Computed values

According to HSE06, the aluminum telluride AlTe (No. 160) has a calculated Eg (direct) of 2.52 eV.
According to r²SCANh, Ba2Sm2ZnNiMnFeO10 (P-4m2) has a mass density of 6.90 g/cc.
In the lab, Al2Se3 (phase not stated) shows a formation enthalpy of -135.5 kcal/mol (298 K, combustion microbomb calorimetry). According to r²SCAN+rVV10, the aluminum selenide Al2Se3 (No. 11) has an E_f of -0.93 eV atom⁻¹.
According to r2SCAN, the manganese platinum sulfide Mn5Pt2S12 (No. 141) has a shear modulus G of 26 GPa and a modulus of elasticity in tension of 68 GPa.
According to PET-MAD, harmonic, on a structure that the potential relaxed and DFT didn't, Mg3O2(SeO3) (P-1) has a minimum optical mode frequency at Γ from a machine-learning force field (MLFF, imaginary modes negative) of 25 1/cm, a highest zone-centre mode wavenumber from an ML force field neglecting LO/TO splitting of 794 1/cm, a lowest phonon frequency at cell-doubling wavevectors from a machine-learning potential (negative if imaginary) of 12 1/cm, a frequency of the most unstable phonon mode with a machine-learned interatomic potential (negative, or 0 if all modes are stable) of 0 1/cm, a maximum phonon frequency (machine-learning potential) of 823 1/cm and an average phonon frequency from a machine-learning interatomic potential of 382 1/cm.
At the r²SCAN+DMFT at 600 K, paramagnetic level, the strontium iridium oxide Sr2IrO5 (No. 14) (double counting: following, kelvin: 600) shows an Eg (DMFT, paramagnetic) of 0.0 eV, a maximum persistent local magnetic moment along one axis in the paramagnetic state (DMFT) of 1.82 Bohr magnetons and a largest DMFT instantaneous local moment m_inst along the spin quantisation axis of 2.25 Bohr magnetons.
At the r2SCAN level, the manganese aluminum germanide MnAl3Ge (No. 63) shows a mass density of 4.02 g/cc, an energy relative to competing phases of 122 meV/atom, a cohesive energy of 3.63 eV atom⁻¹ and a D(EF) of 0.35 per eV per atom.
According to r2SCAN, the calcium hafnium oxide CaHfO (No. 216) has an E_f of -1.60 eV atom⁻¹.
At the spin-polarised G₀W₀@r²SCAN (with PBEsol+U's spin-orbit coupling added) level, Ni3MnO6 (R3) (start: r²SCAN) shows a r2SCAN+G0W0 band gap with SOC of 1.53 eV, a splitting between majority- and minority-spin CBMs in r²SCAN-based G0W0 with spin-orbit interaction of 0.16 eV and a position of the lowest empty d state relative to the CBM from r²SCAN-based G₀W₀ with spin-orbit coupling of 0.00 eV.
At the r²SCAN+U level, spinel Ni2CoO4 (No. 227) shows a calculated energy gap of 0.00 eV.
According to r2SCAN, Ti9Sn2Si2C6 (No. 164) has an incompressibility of 163 GPa.
According to r²SCAN+U, the potassium nickel oxide KNiO2 (No. 15) has an E_f of -1.23 eV atom⁻¹.